zinc-blende aluminum monophosphide, Ag_i
functional: HSE06 + a hydrogenic model with r2SCAN's band mass
remark: a lower state may be missing; less sure for a partly filled d or f shell; this method missed its lab check
transition level above valence band (+1/0): 2.23 eV
transition level below conduction band (+1/0): 0.05 eV